Computed values

Crystal  Symmetry  System  experiment  Method  Remark  γ_surf [J/m^2]
alpha-lithium metaaluminate  -  (112̄0)-oriented surface, 5.7 Å film  -  PBE+D3(BJ)  doubtful: it includes the strain energy of another functional's geometry  2.3
Ta  Im-3m  (110) surface, 18.5 Å film  Ta (bcc, Im-3m): mean surface energy 2.9 J/m² (best value, extrapolated to 0 K)  MACE-MPA-0 (machine-learned potential)  -  2.2
stannite copper cadmium germanium selenide  -  (100)-oriented surface, 14.3 Å film  -  PET-MAD-S 1.6 (machine-learned potential)  -  0.7
Pb₂SnSe₃  Immm, No. 71  (100)-oriented surface, 8.5 Å film  -  PBE  doubtful: it includes the strain energy of another functional's geometry  0.2
Pb4S3Se  R-3m  (11-20) surface, 10.5 Å film  -  PBEsol  -  0.5
alpha-thorium orthosilicate  -  (110)-oriented surface, 5.0 Å film  -  r²SCAN  -  1.2
WMo6  C2/m  (100) surface, 9.0 Å film  -  PET-MAD-S 1.6 (machine-learned potential)  -  3.1
ordered Mg₀.₅Zn₀.₅Se  P6₃mc, No. 186  (101̄0)-oriented surface, 3.6 Å film  -  PBE  -  0.3
B2 CoFe  -  (110)-oriented surface, 7.9 Å film  -  PBE  doubtful: it includes the strain energy of another functional's geometry  2.3
aluminium tantalate  C2/m, No. 12  (001)-oriented surface, 12.3 Å film  -  PBE  doubtful: it includes the strain energy of another functional's geometry  0.6
FeB  Pnma  (001) surface, 5.9 Å film  -  PBEsol  -  3.3
CoPdSi₂  P2₁, No. 4  (100)-oriented surface, 4.6 Å film  -  MACE-MPA-0 (machine-learned potential)  -  1.0
strontium cerium oxide  P3m1, No. 156  (112̄0)-oriented surface, 5.7 Å film  -  SCAN  doubtful: it includes the strain energy of another functional's geometry  1.0
ScNbC₂  R3̄m, No. 166  (112̄0)-oriented surface, 4.8 Å film  -  PBEsol  -  3.4
ordered Hf₀.₅Zr₀.₅O₂  P2₁/m, No. 11  (010)-oriented surface, 5.4 Å film  -  SevenNet-l3i5+D3(BJ) (machine-learned potential)  -  1.8
Ba₂Sn  Pnma, No. 62  (010)-oriented surface, 11.4 Å film  -  PET-OMAD-S+D3(BJ) (machine-learned potential)  -  0.7
Pd  Fm-3m  (111) surface, 4.5 Å film  Pd (fcc, Fm-3m): mean surface energy 2.1 J/m²  PBE  -  1.3
HfSnO4  I41md  (110) surface, 7.2 Å film  -  r²SCAN  -  1.5
fluorite cadmium(II) fluoride  -  (110)-oriented surface, 7.5 Å film  -  PBE  -  0.7
PdNi  R3̄m, No. 166  (112̄0)-oriented surface, 8.0 Å film  -  PBE  doubtful: it includes the strain energy of another functional's geometry  1.9
ilmenite-type MgSnO3  R-3  (0001) surface, 14.1 Å film  -  PBE  doubtful: it includes the strain energy of another functional's geometry  0.9
CoNiGeSi  Pmc21  (010) surface, 17.7 Å film  -  AM05  doubtful: it includes the strain energy of another functional's geometry  2.3
BaScGa₈  C2/m, No. 12  (010)-oriented surface, 9.2 Å film  -  PBEsol  -  0.6
clinosafflorite (cobalt diarsenide)  -  (001)-oriented surface, 10.6 Å film  -  PET-OMat-S (machine-learned potential)  -  0.8